With HSE06 hybrid DFT, we obtain for nitrogen vacancy (V_N) in the vicinity of the Si3N4/GaN(1-100) interface (3.5 Å from interface 2 in a-Si3N4, coordinated by 3 Si) (remark: one site in one model; a metastable level; the defect moves or rebonds away from this site; this method missed its lab check) a transition level above valence band of GaN (0/-1) of 2.79 eV, a transition level below conduction band of GaN (0/-1) of 0.42 eV, a transition level above valence band of amorphous Si3N4 (0/-1) of 1.84 eV and a transition level below conduction band of amorphous Si3N4 (0/-1) of 2.60 eV.